- Zn2SnO4 (P4122) with Mo on 6.25% of the Zn sites (1.5×10²¹ cm⁻³), periodic array of neutral dopants, site beside 6 O, at the undoped r2SCAN lattice, no spin-orbit coupling: HSE06 on r2SCAN geometries (remark: this method missed its lab check) EF − E_VBM 4.554 eV, absorption-edge blueshift 1.312 eV, optical effective mass of the conduction electrons 0.458 m0, ħω_p 2.16 eV
- SiC (polytype 3C, space group F-43m, dopant Se, C-site dopant occupancy 6.25%, concentration 3.0×10²¹ cm⁻³), periodic dopants in charge state q = 0, undoped lattice parameters from r2SCAN, w/o SOC: DFT-r2SCAN (remark: the same calculation in HSE06 missed its lab check; the Fermi level is uncertain) EF − E_VBM 2.679 eV
- hexagonal InN (P63mc) in which S substitutes for 1.39% of the N (dopant concentration 4.5×10²⁰ cm⁻³), periodic dopants in charge state q = 0, undoped lattice parameters from r2SCAN, w/o SOC: TASK on r2SCAN geometries (remark: the same calculation in HSE06 missed its lab check) EF − E_VBM 1.762 eV, absorption-edge blueshift 1.283 eV, optical effective mass of the conduction electrons 0.308 m0, ħω_p 1.41 eV
- BAs (space group F-43m) doped with 5.7×10²⁰ cm⁻³ Si occupying 1.56% of the B sublattice, periodic dopants in charge state q = 0, undoped lattice parameters from r2SCAN, w/o SOC: LAK on r2SCAN geometries (remark: the same calculation in HSE06 missed its lab check) EF − E_VBM 1.852 eV, optical effective mass of the conduction electrons 0.341 m0, ħω_p 1.52 eV
- In:MgZnO2 (Pmc2₁) at [In] = 6.6×10²⁰ cm⁻³, i.e. 3.12% of the Zn sites, ordered alloy, neutral dopants in a periodic supercell, undoped r2SCAN lattice parameters, without SOC: LAK on r2SCAN geometries (remark: the same calculation in HSE06 missed its lab check) EF − E_VBM 3.418 eV, absorption-edge blueshift 0.570 eV, optical effective mass of the conduction electrons 0.458 m0, ħω_p 1.41 eV
- wurtzite CdS (P6₃mc) in which 1.39% of the S sites hold Br, a dopant density of 2.8×10²⁰ cm⁻³, periodically arranged neutral impurities, cell dimensions from r2SCAN+rVV10 for the undoped crystal, no spin-orbit interaction: LAK on r2SCAN geometries (remark: the same calculation in HSE06 missed its lab check) EF − E_VBM 2.615 eV, absorption-edge blueshift 0.703 eV, optical effective mass of the conduction electrons 0.318 m0, ħω_p 1.10 eV
- hexagonal InN (P63mc) in which Te substitutes for 1.39% of the N (dopant concentration 4.5×10²⁰ cm⁻³), periodic dopants in charge state q = 0, undoped lattice parameters from r2SCAN, w/o SOC: DFT-r2SCAN (remark: the same calculation in HSE06 missed its lab check) EF − E_VBM 1.320 eV, absorption-edge blueshift 1.355 eV, optical effective mass of the conduction electrons 0.335 m0, ħω_p 1.35 eV
- InSb (space group F-43m) doped with 9.0×10²⁰ cm⁻³ Se occupying 6.25% of the Sb sublattice, periodically arranged neutral impurities, cell dimensions from r2SCAN+rVV10 for the undoped crystal, no spin-orbit interaction: LAK on r2SCAN geometries (remark: the same calculation in HSE06 missed its lab check; the Fermi level is uncertain; the sampled k-points may miss some valleys) EF − E_VBM 1.248 eV, absorption-edge blueshift 0.972 eV